{"compound": "Mo2STe3", "space_group": "Pm", "method": "r2SCAN+rVV10", "average first-shell bond length around the Mo site [Å]": 2.390}